Calculated properties

r2SCAN gives a neutral Mo vacancy in MoRh2Co (I4/mmm) (32-atom cell, from the pure elements) a formation energy E_f of 3.12 eV.